With PBE0-D3(BJ), we obtain for the gas-phase reaction CdEt2 → CdHEt + C2H4 (remark: not checked against measurements) a reaction enthalpy change, ΔH<sub>rxn</sub> (298 K) of 102.3 kJ mol⁻¹ and an entropy of reaction at 298 K and 1 bar of 139 J/(mol K).
Calculations on the reaction O-H* + SiH3Me → O-SiH2Me* + H2 (SiH3Me = methylsilane) on amorphous Si2N2O with 1.7 NH2, 3.4 OH and 3.4 NH per nm² (1.18 nm² cell) with r2SCAN+rVV10 (remark: one patch of a glass that a learned potential made; the slab has a lower form) yield a H-H separation at the saddle point (bond formed in the reaction) of 1.31 Å, a d<sub>TS</sub>(Si–O) of the bond formed in the reaction of 1.80 Å, a d<sub>TS</sub>(O–H) of the bond cleaved in the reaction of 1.06 Å, a d<sub>TS</sub>(Si–H) of the bond cleaved in the reaction of 1.86 Å, a lower bound on the magnitude of the imaginary vibrational frequency at the transition state of 772 cm⁻¹ and a zero-point energy correction to the transition-state energy relative to the separated reactants of -0.06 eV.
With B2GP-PLYP-D3(BJ)//ωB97X-D3(BJ), we obtain for the gas-phase ion-pair dissociation e⁻ + TaO<sub>2</sub>(OH) → TaO(OH)⁺ + O⁻ + e⁻ (remark: not checked against measurements) a 0 K thermochemical threshold energy of 12.86 eV.
With rev-vdW-DF2, we obtain for breakdown of Rh(PF<sub>3</sub>)<sub>4</sub> already adsorbed on Al/Rh-terminated RhAl(110) into Rh(PF<sub>3</sub>)<sub>3</sub>* and PF<sub>3</sub>* (remark: this method missed its lab check; the saddle has no imaginary mode on a rigid slab) an intrinsic activation energy of the surface step, from the adsorbed reactant of 0.06 eV.
With r²SCAN, we obtain for Mn at the Σ5(001) twist GB in fcc Rh (number of solute atoms per unit GB area = 1.38 nm⁻²) (remark: this method missed its lab check; the functionals disagree on the sign) a min. E<sub>seg</sub>, E(most stable segregation site) − E(most stable site in bulk Rh) of -0.17 eV.
Calculations on the band of the bend of GeH bonded to B, Ge and two Si (2 modes per cell) at the reacting site after the step BH3(g) + H* → BH2* + H2(g) (at a surface Ge atom next to Ge) on Si(001)(2×1)-H (cell area 2.4 nm²) with r2SCAN+rVV10 (remark: the product may have lower forms) yield a fraction of the band's vibrational character from the assigned motion of 69 %.
Calculations on the reaction CCC* → C2* + C* on Al/Ni-terminated NiAl(110) with rev-vdW-DF2 (remark: this method missed its lab check) yield an intrinsic activation energy of the surface step, from the adsorbed reactant of 1.16 eV.
With RPBE on r2SCAN+rVV10 geometries, we obtain for a short-circuited Ru(0001)/wurtzite ZnO(0001)/Ru(0001) capacitor (8 cation planes thick, hcp Ru strained to fit the film, abrupt single-domain model) (remark: not checked against measurements; carriers spilled into the film in r2SCAN+rVV10, so barriers and fields reflect a pinned band edge, not the interface) an electric field in the film perpendicular to the interfaces (positive in the polarisation direction) of 5.3 MV/cm.
With RPBE on rescaled r2SCAN geometries, we obtain for an unsupported (0001) film with a thickness of 0.64 nm, made of elemental ruthenium (Ru) in P6<sub>3</sub>/mmc (thickness: 3 atomic layers, top-side adsorbate: ordered N at 7.9 atoms/nm², temperature: 300 K, transport direction: [11-20]) (remark: not checked against measurements) a ballistic conductance per unit width of 11.3 G₀/nm, a ballistic conductance normalised to cross-sectional area of 1.36 ×10¹⁵ S/m², a ratio of ballistic conductance per cross-sectional area to that of the bulk of 0.947, a σ/σ<sub>bulk</sub> (same constant τ) of 0.537 and a ballistic conductance normalized to the clean-film value in the same crystallographic direction of 0.845.
Calculations on an O atom (bonded to 1 Ga and 2 Zn; 3.91 Å from the defect) at interstitial H (charge -1; as a hydroxyl; nearest metals Ga at 2.5 Å, Zn at 2.5 Å, Ga at 2.9 Å, Zn at 2.9 Å and Zn at 3.2 Å) in amorphous InGaZnO4 of low density (4.75 g/cm³) with r²SCAN (remark: not checked against measurements; a learned potential made the glass; metals trap two of the electrons, and in HSE06 such forms are almost never as stable as charge +1; includes a lasting rearrangement of the glass; without the cell's charged background, about 0.2 eV higher per unit of positive charge; with the core hole its sign may differ) yield an initial-state O 1s core-level shift (CLS) from the mean O binding energy in the defect-free film of -0.42 eV and an O 1s BE shift (initial state only, same atom, defective minus pristine) of -0.20 eV.
Calculations on the gas-phase ion-pair dissociation e⁻ + ReCl<sub>2</sub> → ReCl⁺ + Cl⁻ + e⁻ with r2SCAN-D4//ωB97X-D3(BJ) (remark: not checked against measurements) yield a 0 K thermochemical threshold energy of 8.86 eV.
With ωB97M-V//ωB97X-D3(BJ), we obtain for gaseous nOctSH (name: 1-octanethiol) (remark: the ion is at best metastable) a sulfur 3p content of the orbital containing the added electron in the fragmented negative ion of 98 % and a r.m.s. radius of the captured electron's orbital in the anion after dissociation of 1.4 Å.
With ωB97X-D3(BJ), we obtain for the transition state for gas-phase addition of H<sub>2</sub> to MoO<sub>2</sub>I<sub>2</sub> to form Mo(OH)<sub>2</sub>I<sub>2</sub> (singlet PES) an unsigned imaginary frequency ν<sub>i</sub> of 2090 cm⁻¹, a r(Mo–H) for the extra bond linking the two reactants of 2.39 Å, a Mayer bond order for the additional inter-reactant Mo-H bond of 0.19 and a Hirshfeld charge of the first reactant fragment of -0.10 e.
Calculations on the reaction Si-CH3 + CH3OH → Si-OCH3 + CH4 of one molecule with one Si-CH3 bond in amorphous Si<sub>36</sub>N<sub>22</sub>C<sub>28</sub>H<sub>54</sub> (SiCN:H, [H] = 39 at.%) (scission of one 1.86 Å bond chosen for its low-lying transition state, with 2 N and 2 C around the attacked silicon and 3 H and 1 Si around the leaving carbon, whose other bonds lie 110°, 111° and 112° from it) with r2SCAN+rVV10 (remark: barely checked against measurements; the glass is a bond-switching model; probably about 0.2 eV too low, to judge by coupled cluster on molecules) yield a transition state energy E<sub>TS</sub> (referenced to the free gas and pristine glass) of 1.21 eV and a transition-state energy above the molecule's lowest state beside the bond of 1.70 eV.
Calculations on Fe on Ge's site in zinc-blende GeSi in F-43m (ordered model, neutral, 1e20 defects/cm³) with r2SCAN + T-matrix and Boltzmann transport (remark: this method missed its lab check; the real, disordered material conducts heat much less well) yield a lattice thermal conductivity at 300 K with defect scattering from the mass difference only of 118 W/(m K) and a κ<sub>L</sub> (300 K, defect IFC perturbation only) of 86.9 W/(m K).
With ωB97M(2)//PBE0-D3(BJ), we obtain for the gas-phase reaction AlH2(NMe2) → AlH + HNMe2 (remark: not checked against measurements; the program warned about an electronic state) a ΔH^‡(298 K), single step of 287.4 kJ mol⁻¹.